When LaSeF [P6<sub>3</sub>/mmc] ((0001) biaxial strain, ε = -1%) is calculated with PET-OMat-S (machine-learned potential), the E(ε) − E(0) is 2.546 meV per atom and the ⟨σ<sub>∥</sub>⟩ (tension positive) is -1.950 GPa. We ran r2SCAN+D3(BJ) on C<sub>6</sub>N<sub>6</sub>O<sub>3</sub> [P2<sub>1</sub>] ((001) biaxial strain, ε = +1.5%) and found that its E(ε) − E(0) is 0.215 meV per atom and its ⟨σ<sub>∥</sub>⟩ (tension positive) is 0.183 GPa. We ran MACE-MPA-0 (machine-learned potential) on Cr4BC [I422] (-0.8% biaxial strain in the (001) plane) and found that its E(ε) − E(0) is 2.603 meV per atom and its ⟨σ<sub>∥</sub>⟩ (tension positive) is -5.866 GPa. We ran MACE-MPA-0+D3(BJ) (machine-learned potential) on Zr<sub>4</sub>N<sub>2</sub>O<sub>5</sub> [I4cm] ((110) biaxial strain, ε = -1%) and found that its E(ε) − E(0) is 2.682 meV per atom and its ⟨σ<sub>∥</sub>⟩ (tension positive) is -3.560 GPa.